compound; space group; case; lab value; functional; remark; result
Cd4SSe3; Pm; -; -; DFT (PBEsol); -; "calculated widest band gap in the vicinity of the Fermi level 0.609 eV; calculated HOMO-LUMO gap 0.609 eV"
SnZrHfGeO8; Pmmm; -; -; DFT (PBEsol); -; effective mass of electrons 0.34 mₑ
LiSbSe2; P21/m; (010) surface, 17.2 Å film; -; DFT (PBE); -; "average nearest-neighbor distance 2.633 angstrom; distance between the top and bottom atomic planes of the slab 14.47 angstrom; shortest interatomic contact 2.533 angstrom"
Zr3CN2(10-10) slab; P-3m1; 11.3 Å film; -; DFT-LDA; -; work function Φ 3.76 eV
NiIrSi2; Pmm2; -; -; DFT (PBE); -; DOS within ~0.4 eV of E_F 0.276 states/eV per atom
CSi2N4(010) slab; P21/m; 4.1 Å film; -; r2SCAN meta-GGA; -; surface energy per unit area 2.21 J m-2
In2SeS; P63mc; sheet, 3 layers; -; PET-OMat-S+D3(BJ) (machine-learned potential); -; energy of cleavage 0.32 J m-2
PtNi2Ti2Si; P21/m; -; -; PET-OMat-S (machine-learned potential); -; formation energy per atom -0.69 eV atom⁻¹
titanium monosilicide(110) slab; Fm-3m; 10.7 Å film; -; DFT (PBE); doubtful: it includes the strain energy of another functional's geometry; surface energy per unit area 2.00 J m-2
Si6Sn5Ge; Cm; -; -; DFT (PBEsol); -; formation energy per atom 0.10 eV atom⁻¹
diamond (carbon); -; -; band gap = 5.45 eV (diamond, undoped); GW (G₀W₀@PBE); -; calculated electronic band gap 5.44 eV
YScInN3; Imm2; (010) surface, 4.7 Å film; -; DFT (PBE); -; CBM depth below vacuum 2.50 eV
tetragonal tungsten disilicide; -; -; -; DFT (PBE); -; DOS within ~0.2 eV of E_F 0.084 states/eV per atom
MgPbSe2; R-3m; -; -; mBJ; -; "calculated widest band gap in the vicinity of the Fermi level 1.367 eV; calculated HOMO-LUMO gap 1.367 eV"
CSi7; P-4m2; neutral silicon vacancy (V_Si) (site 2 of 4), 32-atom cell; -; r2SCAN meta-GGA; doubtful; DOS within ~0.4 eV of E_F 0.137 states/eV per atom
TiNiSi2; Pmmn; -; -; PW91; doubtful: it includes the strain energy of another functional's geometry; formation energy per atom -0.47 eV atom⁻¹
Mo6C5; C2/m; (110) surface, 8.9 Å film; -; MACE-MPA-0 (machine-learned potential); -; surface energy per unit area 2.31 J m-2
ZrHf3O8; Pmm2; neutral oxygen vacancy (V_O) (site 6 of 6), 24-atom cell; -; DFT (PBE); -; maximum host-atom displacement Δr_max 0.138 angstrom
GaB2As3; P3m1; neutral F interstitial, 36-atom cell; -; r2SCAN meta-GGA; -; maximum host-atom displacement Δr_max 0.080 angstrom
OsMg2H6(111) slab; Fm-3m; 15.3 Å film; -; HSE06@PBE; -; valence band maximum below the vacuum level 5.98 eV
TlI; Cmcm; sheet, 3 layers; TlI (Cmcm): ionisation energy = 5.6 eV (photoelectric emission); r2SCAN meta-GGA; -; valence band maximum below the vacuum level 5.28 eV
tetradymite-type Sb2SeTe2; -; 2D form, 3 layers; -; PBE+D3(BJ); -; CBM depth below vacuum 4.37 eV
SnPb3Te2S2; P4/mmm; -; -; MACE-MPA-0 (machine-learned potential); -; maximum zone-centre phonon frequency ω_max of the modelled cell 181.7 cm-1
Cu2Co2AsSb; P4mm; neutral Cu vacancy (next to 4 As, 4 Co and 1 Sb), 24-atom cell; -; DFT (PBE); -; "average outward breathing displacement of the defect's nearest neighbours -0.019 angstrom; maximum host-atom displacement Δr_max 0.041 angstrom"